the second transition state in the aqueous cleavage of the Si-O bond of SiF3-OSi(OH)F2 (a cluster model of SiO2) by HF (3 further explicit waters, etchant at 1 mol/L, associative path; at this point: Si-O forms) was studied in ωB97M-V/SMD//B3LYP-D4, where its Wiberg bond index of the Si–O bond to the leaving group equals 0.60, its IAO atomic charge at the Si centre equals 2.04 e, its intrinsic atomic orbital (IAO) charge of the departing oxygen equals -1.02 e and its Wiberg index of the developing Si···O bond equals 0.07. Within optB88-vdW//rev-vdW-DF2, the reaction H2* + F* → HF* + H* on Si-terminated MnP-type RhSi(011) (axes b < a < c) (remark: not checked against measurements) is found to have a reaction energy E_rxn, non-interacting separate adsorbates of 1.13 eV. O at a Σ = 13 (510)[001] symmetric tilt GB in body-centred cubic Mo (area per solute atom of 0.76 nm²) was studied in PBEsol (remark: only its sign in r2SCAN was checked against measurements), where its Rice-Wang change in cleavage work per impurity atom (negative when embrittling), impurity at its minimum-energy site on either cleaved surface equals -1.60 eV. thermal ALD of CoSi2 on Si-terminated CoSi2(111) from Co(CH2CHCH2)(CO)3, then SiH3CH3 (doses: 10 Pa for 2 s then 100 Pa for 10 s, with 5 s purges) was studied in a mean-field microkinetic model on optB88-vdW//rev-vdW-DF2 (worse than guessing on published processes) (remark: this model missed its lab check; growth from the precursor alone may be false; the model has no sink for the precursor's carbon, so any that stays limits growth; no growth of CoSi2, with solid C favoured; that may be false, as this functional puts deposition too far uphill), where its net Co loading per cycle at T = 100 °C equals 0.00 atoms/nm² and its net Si loading per cycle at T = 100 °C equals 0.00 atoms/nm².